Computed values

Compound  Symmetry  System  Theory  Remark  Result
Pt(CH3)F5 adsorbed on Pt(111)  -  -  rev-vdW-DF2  -  shortest F–Pt bond length between adsorbate and surface 2.04 angstrom; d_Pt–C of the adsorbed species 2.02 angstrom; longest platinum-fluorine bond length in the adsorbate 2.25 angstrom
β-N4Si3  -  Hf_Si-Ge_Si, charge -2, atom: Hf with 6 N at 1.92 to 2.71 Å, part of the defect  r²SCAN ΔSCF  such values missed their lab check, which had only other elements; the frozen core may make Hf's shifts 10 to 20% too large  Hf 4f XPS chemical shift vs. Hf on the Si site (q = 0) -1.13 eV; Hf 4f initial-state CLS vs. Hf_Si (q = 0) -1.00 eV; final-state contribution to the Hf 4f core-level shift relative to Hf on the Si site in charge state 0 -0.13 eV
adsorbate-free α-Al2O3(1-102)  -  etch step *OH + *OH → *O + H2O(g) (H2O forming from OH and a neighbouring OH; once the site has reacted with 2 HCl), A_cell = 1.22 nm²  r²SCAN+rVV10  not checked against measurements; the initial surface may have a lower form  ΔE_rxn (to separated products) 4.06 eV; ΔE_r with products still adsorbed 1.48 eV
bilayer of PtSSe (S-Pt-Se from the bottom) on PtSSe (Se-Pt-S from the bottom) midway between AcB CaB and AcB AbC stacking  -  sites labeled bottom to top, uppercase for anions and lowercase for cations  optB86b-vdW  not checked against measurements; sensitive to the choice of valence shells  energy relative to AcB CaB stacking 28.64 meV per unit cell; distance from the top atomic plane of the lower layer to the bottom atomic plane of the upper layer 2.845 angstrom
tetragonal BaO3Ti  P4mm, #99  Ir_Ti  HSE  the perfect host is probably unstable at 0 K; spin-orbit coupling matters here, and is left out; less sure for a partly filled d or f shell; a charge may not be stable; the host's gap is unsure  (3+/2+) thermodynamic transition level above the valence band edge 0.26 eV; (3+/2+) thermodynamic transition level below the conduction band edge 3.09 eV; (+/0) thermodynamic transition level above the valence band edge 1.66 eV; (+/0) thermodynamic transition level below the conduction band edge 1.69 eV; (0/−) thermodynamic transition level above the valence band edge 1.71 eV; (0/−) thermodynamic transition level below the conduction band edge 1.64 eV
amorphous In-Ga-Zn oxide (In:Ga:Zn = 3:1:1)  -  Ga atom (bonded to 4 O at 1.81 to 1.87 Å), defect-free, quenched sample 6  HSE06 on r²SCAN geometries  such values missed their lab check; a learned potential made the glass  ⁷¹Ga quadrupolar coupling constant C_Q 13.4 MHz
H:Si(100)-2×1 with both atoms of every dimer singly terminated  -  reaction Si-H* + Ga(NMe2)3 → Si-Ga(NMe2)2* + HNMe2 (ligand exchange on a hydrogen-ended surface), A_cell = 1.18 nm²  r²SCAN+rVV10  -  final-state Ga–Si bond length (new bond) 2.37 angstrom
HCN/Rh(100)  -  -  optB88-vdW//rev-vdW-DF2  the same calculation in rev-vdW-DF2 missed its lab check  adsorption energy ΔE_ads (exothermic negative) -2.07 eV; formation energy w.r.t. CH4(g) + NH3(g) + H2(g) 1.02 eV